Calculated properties

With HSE06, we obtain for Zn$_{3}$CdSSe$_{2}$Te [Ima2] a calculated density of 5.180 g/cm3, a mean nearest-neighbour (NN) spacing of 2.469 Å, a lattice constant a of 8.281 Å, a unit-cell parameter b of 8.281 Å, a unit-cell parameter c of 11.71 Å and an average distance between Cd and its 4 nearest neighbours of 2.645 Å.
Calculations on IrPdZnSn [I-4m2] with SevenNet-0 (machine-learned potential) yield a modulus of rigidity (Hill average) of 13.39 GPa, a polycrystalline Young's modulus (Hill) of 39.07 GPa, a C$_{11}$ of 161.2 GPa, a C$_{12}$ of 150.3 GPa, a C$_{13}$ of 154.6 GPa and a C$_{33}$ of 171.0 GPa.
With r²SCAN, we obtain for Sb substituting for Sn (next to 2 Ge and 2 Sn) in Si2GeSn [Pmm2] (1 in 8) a substitution energy E$_{sub}$ of 0.47 eV.
With r2SCAN+SOC, we obtain for PtSbSe [P3m1] a DOS near E$_{F}$ (about ±0.2 eV) of 0.414 states/eV per atom and a mean magnitude of the group velocity on the Fermi surface of 6.974 10⁵ m/s.
With AM05, we obtain for a (100) slab of Cs$_{2}$SnBrI$_{3}$ [Immm] (14.4 Å thick film) an ionization energy of 4.35 eV.
Calculations on Fe$_{Al}$ in FeSi-type PdAl (1 out of 16) with PET-OMat-S (machine-learned potential) yield a substitution energy E$_{sub}$ of 2.06 eV.
With mBEEF, we obtain for a (100) slab of Rh$_{2}$PdSn [I4/mmm] (4.1 Å thick film) a computed band-gap energy of 0.00 eV.
With WC, we obtain for L12-ordered CoPt$_{3}$ a DOS near E$_{F}$ (about ±0.4 eV) of 1.326 states/eV per atom, a spin polarization near E$_{F}$ of -41.94 % and a maximum site-projected spin moment of 1.928 μ_B. When it is measured, the ordered moment is 1.64 μB (L1_2 ordered, for Co, bulk, chemically ordered, polarized neutron scattering).
With r²SCAN, we obtain for the (100) surface of Au5Cu4Ga2 [C2/m] (8.5 Å film) a γ$_{surf}$ of 1.17 J/m2.
With PBEsol, we obtain for V$_{Fe}^{×}$ (9-fold site) in Fe$_{6}$Ga$_{2}$B [P31m] (27-atom supercell, referenced to the pure elements) an E$_{form}$ of 1.25 eV.
With rVV10, we obtain for Cu$_{2}$CrS$_{4}$ [P-42m] an incompressibility of 32 GPa.
Calculations on C$_{3}$N [Cmmm] with r2SCAN+D3(BJ) yield a lattice constant a of 4.254 Å, a unit-cell parameter b of 7.362 Å and a unit-cell parameter c of 6.398 Å.
Calculations on the (11-20) surface of RbLiHgF6 [P312] (8.1 Å film) with r²SCAN (remark: doubtful: it includes the strain energy of another functional's geometry) yield a γ$_{surf}$ of 0.23 J/m2.
With PBEsol, we obtain for a (110) slab of CsCl-type LaTl [Pm-3m] (13.9 Å thick film) a γ$_{surf}$ of 0.83 J/m2.
Calculations on a neutral Zn vacancy (site 6 of 8) in Zn8SSe4Te3 [Pm] (32-atom cell, from the pure elements) with PBEsol (remark: doubtful) yield an E$_{form}$ of 2.66 eV.
Calculations on the (001) surface of MoNi2 [Cmcm] (6.2 Å film) with WC yield a DOS near E$_{F}$ (about ±0.2 eV) of 0.849 states/eV per atom.
Calculations on a (010) slab of In$_{2}$AlP$_{3}$ [Cmc2$_{1}$] (10.5 Å thick film) with HSE06 yield a γ$_{surf}$ of 0.62 J/m2.
Calculations on Ta$_{2}$Nb$_{2}$C$_{5}$ [Cm] with LAK (remark: doubtful: it includes the strain energy of another functional's geometry) yield a ΔE$_{f}$ of -0.19 eV per atom.
With HISS, we obtain for CaPS$_{3}$ [R-3] a computed band-gap energy of 4.36 eV.
Calculations on Ag$_{3}$PS$_{3}$ [R3c] with AM05 (remark: doubtful: it includes the strain energy of another functional's geometry) yield a ΔE$_{f}$ of -0.04 eV per atom.
With HSE12, we obtain for BaCa$_{2}$MgSe$_{4}$ [Cmcm] a computed largest spacing between adjacent energy levels near the Fermi level of 3.064 eV and a computed E$_{LUMO}$ − E$_{HOMO}$ of 3.064 eV.
Calculations on a (0001) slab of Sc$_{2}$Te$_{3}$ [R-3c] (9.9 Å thick film) with HSE06 yield an ionization energy of 5.85 eV.
With PET-OMat-S (machine-learned potential), we obtain for Ca$_{6}$Zn$_{5}$Ga [Cmmm] an incompressibility of 32 GPa.
With r2SCAN+D3(BJ)-ATM, we obtain for a neutral Pd vacancy in Ca2PdCuAl4 [Amm2] (32-atom cell) a DOS near E$_{F}$ (about ±0.4 eV) of 0.365 states/eV per atom.